Calculated properties

tetragonal Nb2Al [I4/mmm], keeping the Nb2In lattice; r²SCAN (remark: without LO-TO splitting); highest optical phonon frequency at Γ: 239 cm^-1
monoclinic lutetium scandate (LuScO3) [P21/m]; r²SCAN; ρ_calc: 7.423 g/cm3; mean nearest-neighbour (NN) spacing: 2.091 Å; unit-cell parameter a: 5.697 Å; b-axis lattice constant: 3.603 Å; lattice constant c: 5.849 Å; lattice parameter β (conventional cell): 93.30 degrees